DFT results

At the r2SCAN+U level, RaY2CoO5 (Immm, No. 71) shows a net moment of 0.00 μB per atom.

At the r2SCAN meta-GGA level, Tl$_2$Rh$_2$PuO$_6$ (C2/m) shows a net moment of 0.00 μB per atom.